DFT results

An O atom (bonded to 1 In and 2 Ga; 3.30 Å from the defect) at interstitial H (charge +1; as a hydroxyl; nearest metals Ga at 2.2 Å, In at 2.6 Å, In at 2.6 Å, In at 2.7 Å and In at 2.7 Å) in amorphous indium gallium oxide with an atomic In:Ga ratio of 3:1 was studied in r²SCAN (remark: such values missed their lab check; a learned potential made the glass), where its ¹⁷O quadrupole coupling constant (C_Q) equals 5.43 MHz and its EFG asymmetry parameter η equals 0.67.
Within r2SCAN with semicore states, an O atom (bonded to 2 Ga and 1 Zn at 1.80 to 2.10 Å) in amorphous gallium zinc oxide with an atomic Ga:Zn ratio of 5:1 (quenched structure 7, no defects) (remark: such values missed their lab check; a learned potential made the glass) is found to have a ¹⁷O quadrupole coupling constant (C_Q) of 5.19 MHz.
An O atom (bonded to 1 In and 2 Ga; 3.20 Å from the defect) at interstitial H (charge +1; as a hydroxyl; nearest metals Ga at 2.4 Å, Ga at 2.5 Å, Ga at 2.6 Å, In at 2.8 Å and Ga at 2.8 Å) in amorphous indium gallium oxide with an atomic In:Ga ratio of 1:5 was studied in LAK on r2SCAN geometries (remark: such values missed their lab check; a learned potential made the glass), where its ¹⁷O quadrupole coupling constant (C_Q) equals 4.75 MHz.
An O atom (bonded to 2 In and 1 Zn; 3.59 Å from the defect) at an O vacancy holding two H (charge +2; as one H on metal and a hydroxyl; the missing O was bonded to 3 In; nearest metals In at 2.0 Å, In at 2.3 Å, In at 2.7 Å, Zn at 2.8 Å and In at 3.5 Å) in amorphous indium zinc oxide with an atomic In:Zn ratio of 5:1 was studied in HSE06 on r2SCAN geometries (remark: such values missed their lab check; a learned potential made the glass), where its ¹⁷O quadrupole coupling constant (C_Q) equals 3.89 MHz.